First-principles data

Within r2SCAN+rVV10, C₁₀H₁₅NO₂S in P2₁, monoclinic is found to have an energy above hull of 183 meV/atom, a cohesive energy of 4.52 eV/atom and a density of 1.41 g/cm³.
Cu₂MgF₈ in P2₁/c, monoclinic was studied in DFT-r2SCAN, where its nearest neighbours (Cu–F) equals 1.75 Å and its nearest neighbours (Mg–F) equals 1.98 Å.
AgCuOS in P2₁/m, monoclinic was studied in DFT-r2SCAN, where its calculated band gap equals 0.00 eV.
Within DFT-r2SCAN, Mg₆Pd in Cmcm, orthorhombic is found to have a mean Bader charge (Pd) of -5.23 e.
BaIrAl in Pnma, orthorhombic was studied in DFT-r2SCAN, where its nearest neighbours (Ir–Al) equals 2.45 Å and its nearest neighbours (Ba–Ir) equals 3.30 Å.
Within DFT-r2SCAN, La₂Ir₃AgGe₄ in P-4m2, tetragonal is found to have a nearest neighbours (Ir–Ge) of 2.44 Å, a nearest neighbours (Ag–Ge) of 2.59 Å and a nearest neighbours (La–Ge) of 3.26 Å.
Within DFT-r2SCAN, BaIr₂Zn₃ in Cmcm, orthorhombic is found to have a plasma frequency of 2.73 eV, a rms Fermi velocity of 3.05 ×10⁵ m/s, a resistivity times mean free path of 22.9 ×10⁻¹⁶ Ω m², a lowest plasma frequency of 1.74 eV, a highest plasma frequency of 3.16 eV and a resistivity times mean free path along best axis of 15.9 ×10⁻¹⁶ Ω m².
MoBr3 in P63/mcm was studied in r2SCAN+U+rVV10, where its elastic constant (C11) equals 24.0 GPa, its elastic constant (C12) equals 6.0 GPa, its elastic constant (C13) equals 4.4 GPa, its elastic constant (C33) equals 58.8 GPa and its elastic constant (C44) equals 1.9 GPa.
Within r2SCAN+rVV10 shifted to the HSE06 gap, antimonselite (Sb₂Se₃) is found to have a refractive index at long wavelengths of 3.21, an electronic permittivity of 10.3, a refractive index at 589 nm of 3.80, a birefringence at long wavelengths of 0.089, a birefringence at 589 nm of 0.214 and an onset of direct absorption at 1 per μm of 1.29 eV. Experiment gives Sb2Se3 (Pnma) a refractive index of 5.132 (at 633 nm, crystalline state, ellipsometry) and an electronic permittivity of 13.7 (Sb2S3 type, single crystal, in the basal plane, 300 K, infrared reflectivity).
Within DFT-r2SCAN, TiV₅Ru₆ in Immm, orthorhombic is found to have a site moments (Ti) of 0.04 μB.
Within DFT-r2SCAN, W₂N in P6₃/mmc, hexagonal is found to have an interband ε2 (3 eV) of 12 and an interband ε2 (5 eV) of 17.
Within DFT-r2SCAN, Mg₄Zn₃ in R-3, rhombohedral is found to have a field gradient Vzz (Zn) of -0.90 ×10²¹ V/m², a field gradient's asymmetry (Zn) of 0.99, a quadrupole coupling size (Zn) of 2.67 MHz and a highest NQR line (Zn) of 0.707 MHz.
MgHfIrIn in P4mm, tetragonal was studied in DFT-r2SCAN, where its electrons per atom (filled shells, Hf 5d) equals 3.1, its band centre from the Fermi level (filled shells, Hf 5d) equals -3.03 eV, its electrons per atom (filled shells, Ir 5d) equals 8.2, its band centre from the Fermi level (filled shells, Ir 5d) equals -3.44 eV, its electrons per atom (filled shells, In 5s) equals 1.2 and its band centre from the Fermi level (filled shells, In 5s) equals -6.18 eV.
Within DFT-r2SCAN, Ti₃InB in Pm-3m, cubic is found to have a permittivity at 633 nm (ε1) of 18 and a permittivity at 633 nm (ε2) of 24.
Within DFT-r2SCAN, La₂SiO₄(CN₂) in P2₁/c, monoclinic is found to have a field gradient Vzz (Si) of -1.54 ×10²¹ V/m², a field gradient's asymmetry (Si) of 0.68, a field gradient Vzz (C) of -4.18 ×10²¹ V/m² and a field gradient's asymmetry (C) of 0.04.
Within DFT-r2SCAN, LiBiSe₂ in R-3m, rhombohedral is found to have an electron effective mass of 0.23 electron masses.